Calculated properties

crystal & space group & theory & inversion energy by PBE (negative if inverted) [eV] \\
\hline
Bi2Sn2RbCs & P-6m2, hexagonal & PBE with spin-orbit coupling & -0.80 \\